Simulation summary

Ca6Nb21C26 (Fm-3m)
functional: r2SCAN
remark: the magnetic order is undecided
maximum local magnetic moment: 0.03 Bohr magnetons
magnetisation μ_0M: 0.02 T
magnitude of the spin polarization at the Fermi level: 2 %

GdYBi16As6Te18 (P1)
functional: r²SCAN+rVV10
remark: the magnetic order is undecided
maximum local magnetic moment: 7.03 Bohr magnetons
magnetisation μ_0M: 0.06 T
energetic preference for ferromagnetism over the lowest-lying alternative ordering: -1 meV per magnetic atom

HfZr2TiFe6Al2 (P3m1)
functional: r2SCAN
maximum local magnetic moment: 2.31 Bohr magnetons
magnetisation μ_0M: 0.00 T
magnitude of the spin polarization at the Fermi level: 0.00 %

MnFe14Ge (Cmmm)
functional: r2SCAN
maximum local magnetic moment: 3.08 Bohr magnetons
magnetisation μ_0M: 2.41 T
magnitude of the spin polarization at the Fermi level: 48 %
energetic preference for ferromagnetism over the lowest-lying alternative ordering: 15 meV per magnetic atom

AuGa24B7N32 (P1)
functional: HSE06
remark: the magnetic order is undecided
maximum local magnetic moment: 0.41 Bohr magnetons
magnetisation μ_0M: 0.03 T

FeAl3O6 (R3)
functional: HSE06
remark: the magnetic order is undecided
maximum local magnetic moment: 3.98 Bohr magnetons
magnetisation μ_0M: 0.00 T

Co3IrB4 (Pm)
functional: r2SCAN
remark: the magnetic order is undecided
maximum local magnetic moment: 0.53 Bohr magnetons
magnetisation μ_0M: 0.00 T
magnitude of the spin polarization at the Fermi level: 0.00 %
energetic preference for ferromagnetism over the lowest-lying alternative ordering: -5 meV per magnetic atom

Th2Co3Ga (P6_3/mmc)
functional: r2SCAN
maximum local magnetic moment: 1.01 Bohr magnetons
magnetisation μ_0M: 0.06 T
magnitude of the spin polarization at the Fermi level: 9 %
energetic preference for ferromagnetism over the lowest-lying alternative ordering: -9 meV per magnetic atom

LiNi4Co4Ga3O16 (C2)
functional: r2SCAN
remark: the magnetic order is undecided
maximum local magnetic moment: 1.56 Bohr magnetons
magnetisation μ_0M: 0.26 T
energetic preference for ferromagnetism over the lowest-lying alternative ordering: -1.3 meV per magnetic atom

GdAg8Hg16B7Se32 (P-4)
functional: r²SCAN+rVV10
remark: the magnetic order is undecided
maximum local magnetic moment: 6.99 Bohr magnetons
magnetisation μ_0M: 0.05 T
energetic preference for ferromagnetism over the lowest-lying alternative ordering: 0.0 meV per magnetic atom

GdBi11Ge12Te36 (P3)
functional: r²SCAN+rVV10
remark: the magnetic order is undecided
maximum local magnetic moment: 7.03 Bohr magnetons
magnetisation μ_0M: 0.04 T
energetic preference for ferromagnetism over the lowest-lying alternative ordering: 0.0 meV per magnetic atom

Ba7Ru8O32 (P1)
functional: r²SCAN+U
remark: the magnetic order is undecided
maximum local magnetic moment: 0.80 Bohr magnetons
magnetisation μ_0M: 0.08 T
magnitude of the spin polarization at the Fermi level: 95 %
energetic preference for ferromagnetism over the lowest-lying alternative ordering: -1 meV per magnetic atom

KTi2Mo7S18 (P-6m2)
functional: r2SCAN
remark: the magnetic order is undecided
maximum local magnetic moment: 0.10 Bohr magnetons
magnetisation μ_0M: 0.01 T
magnitude of the spin polarization at the Fermi level: 13 %
energetic preference for ferromagnetism over the lowest-lying alternative ordering: 1 meV per magnetic atom

AlMoO3 (P21/m)
functional: r²SCAN+U
maximum local magnetic moment: 1.72 Bohr magnetons
magnetisation μ_0M: 0.00 T
energetic preference for ferromagnetism over the lowest-lying alternative ordering: -78 meV per magnetic atom

Y3V4O12 (P21)
functional: r2SCAN
remark: the magnetic order is undecided
maximum local magnetic moment: 1.23 Bohr magnetons
magnetisation μ_0M: 0.22 T
energetic preference for ferromagnetism over the lowest-lying alternative ordering: -3 meV per magnetic atom

Sc7VPd40Sn8 (I4/mmm)
functional: r2SCAN
maximum local magnetic moment: 1.60 Bohr magnetons
magnetisation μ_0M: 0.00 T
magnitude of the spin polarization at the Fermi level: 0.00 %
energetic preference for ferromagnetism over the lowest-lying alternative ordering: -14.1 meV per magnetic atom